r²SCAN+rVV10 gives Zr2CoCuSn2 (I-42d) a bulk modulus K of 129 GPa.
r²SCAN+rVV10 gives monoclinic Rh4SnSb3 (Pm) a bulk modulus K of 154 GPa.